Simulation summary

compound & symmetry & lab value & functional & result \\
\hline
PmScSiO5 & P21/c & - & r2SCAN meta-GGA & volumetric mass density 5.07 g/cm³; ΔE vs. competing phases 25 meV/atom \\
CuAuGeSe$_{3}$ & #45 & - & r2SCAN+rVV10 & volumetric mass density 6.54 g/cm³; ΔE vs. competing phases 48 meV/atom; cohesive energy per atom 3.55 eV atom⁻¹ \\
(0001)-oriented Zr$_{3}$N surface & #162 & - & r2SCAN meta-GGA & specific surface energy 1.98 J m-2 \\
calcium ferrite-type MgAl2O4 & Pnma & MgAl2O4 (spinel, Fd-3m): shear modulus 108.5 GPa (298 K, isotropic average), Young's modulus 260 GPa (298 K) & r2SCAN meta-GGA & modulus of elasticity in shear 133 GPa; modulus of elasticity 331 GPa \\